crystal, symmetry, case, functional, nitrogen-14 hyperfine interaction tensor eigenvalue closest to zero [MHz], intermediate-magnitude principal value of the ¹⁴N hyperfine tensor [MHz], largest-magnitude principal component of the nitrogen-14 hyperfine interaction [MHz], core-polarization contribution to the ¹⁴N isotropic hyperfine coupling constant [MHz]
wurtzite AlN, P63mc, "Ti on Al's site next to Zn on Al's site, charge +1, spin 1/2, about Cs symmetry, nucleus: N with 4 Al at 1.89 to 1.90 Å, 2.93 Å from the atom with the most spin", HSE, 0.03, 0.07, 8.27, -2.62